First-principles data

1. Nb2W2As3P5 (Cm), +2% uniaxial strain along [010], other dimensions held: DFT-r2SCAN average distance from each atom to its closest neighbor 2.492 Å, shortest bond length from W to its first coordination sphere 2.504 Å, longest W bond length in the first coordination shell 2.960 Å
2. ordered Cd0.4Zn0.6O (No. 160), lattice fixed to that of Mg2Zn3O5: DFT-PBE average distance from each atom to its closest neighbor 1.951 Å, mean Cd-site bond distance (CN = 4) 2.109 Å